Within HSE06 hybrid DFT, a S_O-Fe_Ga pair in monoclinic Ga2O3 (charge 0, spin 5/2, on the O site with 3 Ga at a mean 1.91 Å and the Ga site with 6 O at a mean 2.00 Å, about C1 symmetry, nucleus: O with 3 Ga at 1.88 to 2.10 Å and 1 Fe at 2.10 Å, 2.1 Å from the atom with the most spin) is found to have a ¹⁷O hyperfine coupling (Axx + Ayy + Azz)/3 of -10.4 MHz, an anisotropic part b of the ¹⁷O hyperfine interaction (A∥ = a_iso + 2b) of -3.15 MHz, a ¹⁷O nuclear quadrupole coupling e²Qq/h of -2.74 MHz, a η_EFG of 0.64, a N↑ − N↓ in the atom's Voronoi cell of 0.085 electrons and an atomic s spin population ρs (PAW sphere) of 0.006 electrons.

Within HSE06 hybrid DFT, a B_N-B_N pair in h-BN [P6_3/mmc] (at the measured lattice, charge -1, spin 1/2, about Cs symmetry, nucleus: B with 2 N at 1.47 to 1.51 Å and 1 B at 1.69 Å, 1.69 Å from the atom with the most spin, mean of 2 alike) (remark: in a test radical the isotropic part was over 25% off the all-electron value) is found to have a ¹¹B isotropic HFCC of 27.0 MHz and an A_dip(¹¹B) (A∥ = A_iso + 2A_dip) of 8.56 MHz.

Within HSE06 at r2SCAN's lattice, a H_i-O_P pair in ZB InP (charge +2, Cs symmetry, local vibrational mode: the highest of 5, mainly a stretch of O-H) (remark: the structure may be metastable in r2SCAN) is found to have a vibrational wavenumber in the harmonic approximation using a cell with 64 sites and a single k point of 3705 cm-1.

Mg on Al's site next to Mg on Al's site in α-Al2O3 [R-3c] (in its lowest form at each charge) was studied in HSE06 hybrid DFT (remark: the spin is unsure; the supercell may bias an open shell's anisotropy; it may have changed its form; not checked against measurements), where its (+1/0) charge transition level above the VBM at -2% biaxial strain in the (001) plane equals 0.137 eV and its (+1/0) charge transition level above the VBM at +2% biaxial strain in the (001) plane equals 0.151 eV.

Within ωB97M-V//r2SCAN+rVV10, the ligand transfer F* + GeCl4 → Cl* + GeFCl3, which hands Cl to a top Ga atom (originally bonded to 5 F) on GaF3(01-12) at its fivefold site (2.01 nm² cell) (remark: r2SCAN+rVV10 missed its lab check on barriers; a more strongly bound state lies off this path; the ligand ends on another atom) is found to have an overall energy barrier, desorption included (largest energy rise from any state to any later state) of 0.64 eV.

Within DFT (PBEsol), the band of the umbrella of CH3 bonded to C (one mode per cell) at the reacting site after the step O-H* + Si(nPr)Cl3 → O-Si(nPr)Cl2* + HCl on hydroxylated (-111) surface of monoclinic HfO2 with 2.3 terminal OH/nm² and 2.3 bridging OH/nm² (1.3 nm² per periodic cell) (remark: not checked against measurements; the product may have lower forms; rough, from few k-points) is found to have an infrared band strength per cell, summed over the two in-plane axes of 0.7 km/mol.

Within r2SCAN+rVV10, a SrTiO3-based perovskite alloy with 2 Ba on the Sr sublattice and 2 Zr on the Ti sublattice per 8 formula units (single special quasirandom structure, fully relaxed (zero stress), SG Cc) (remark: not checked against measurements) is found to have an average bond length dav of Zr of 2.069 Å, a shortest bond distance involving zirconium of 2.028 Å, an effective coordination number (ECN) of zirconium of 6, a maximum zirconium offset with respect to its site in the ideal structure of 0.04 Å and a maximum oxygen offset with respect to its site in the ideal structure of 0.41 Å.

Within r2SCAN+rVV10 on rev-vdW-DF2 geometries, an ordered monolayer of the amine C12H27N (R-NH2 → RNH2*, R = dodecyl) on clean gold (111) surface (remark: not checked against measurements; without the herringbone reconstruction; a small difference, which magnifies errors; at one density or more, not every molecule is bonded to the surface) is found to have a grafting energy per additional molecule between grafting densities of 4.58 and 5.49 nm⁻² (negative = favourable) of -2.4 eV.

H_Te in sphalerite ZnTe (RTA at 300 K, 1×10²⁰ cm⁻³ defects in the +1 charge state, H displaced on relaxation into an interstitial–vacancy-like pair, without phonon–carrier scattering) was studied in HSE06 (partly with r2SCAN force constants) + T-matrix and Boltzmann transport (remark: the same calculation in r2SCAN missed its lab check on dopants that give free carriers; the defect's scattering is probably a little low), where its phonon frequency at 50% cumulative lattice thermal conductivity equals 0.84 THz and its phonon mean free path Λ corresponding to a normalized cumulative thermal conductivity of 50% equals 180 nm.

Within HSE06+D3(BJ)//r2SCAN+rVV10, the V monomer on monolayer MoSe2 (remark: the same calculation in r2SCAN+rVV10 missed its lab check on metal adatoms) is found to have an adatom binding energy relative to the free atom (negative = bound) of -1.755 eV.

A surface O atom (bonded to 2 Zr, and to Ta of the adsorbate; level with the adsorbate-free surface's top heavy atom; one of 2 alike) beside the adsorbed product of the step O-H* + Ta(NMe2)5 → O-Ta(NMe2)4* + HNMe2 on hydroxylated (001) face of monoclinic-phase ZrO2 bearing 7.5 bridging OH groups per square nanometer (coverage 0.93 × 10¹⁴ cm⁻²) was studied in r2SCAN+rVV10 (remark: the product may have lower forms), where its shortest O–Zr bond length equals 2.19 Å, its d_max(O–Zr) equals 2.22 Å and its O(surface)-Ta(adsorbate) bond distance equals 2.01 Å.

A Zn atom (bonded to 4 O at 1.92 to 2.02 Å) (the lower in coupling of 2 such) in non-crystalline Ga-Zn oxide of metal composition Ga:Zn = 1:1 (pristine, quenched model 4) was studied in LAK on r2SCAN geometries (remark: such values missed their lab check; a learned potential made the glass), where its ⁶⁷Zn quadrupole coupling constant (C_Q) equals -20.1 MHz.